Rb2YScS4 (rubidium yttrium scandium sulfide) in P2/m, no. 10 / MACE-MPA-0 (machine-learned potential) / lowest optical phonon at the zone centre (negative if imaginary) 59.63 cm⁻¹
intermetallic ZrNb2Al2 in P4/mbm, no. 127 / HSE06 hybrid DFT / lowest optical phonon at the zone centre (negative if imaginary) 118.6 cm⁻¹